Within DFT (PBEsol), a (110)-oriented surface of ZnO [F-43m] (t_film = 8.0 Å) is found to have an ionization energy of 6.0 eV. As measured, ZnO (P63mc) has an ionisation energy of 7.82 eV (photothreshold).

A 2D sheet of 1T-HfSe2 (number of layers: 3) was studied in DFT-LDA, where its ionization energy equals 5.7 eV.

A (001)-oriented surface of MgC2 [I4/mmm] (t_film = 14.1 Å) was studied in SCAN, where its ionization energy equals 7.1 eV.

Within DFT (r2SCAN), a (110)-oriented surface of TlPbI3 [Cmcm] (t_film = 4.4 Å) is found to have an ionization energy of 6.3 eV.